With r²SCAN, we obtain for LuCsO2 (P63/mmc) (remark: without LO-TO splitting) a maximum zone-center phonon frequency (no LO-TO splitting) of 485 cm-1.
Calculations on NaHS (I4/m) (under biaxial strain of +2.4% in the (001) plane) with r²SCAN (remark: without LO-TO splitting) yield a maximum zone-center phonon frequency (no LO-TO splitting) of 2563 cm-1.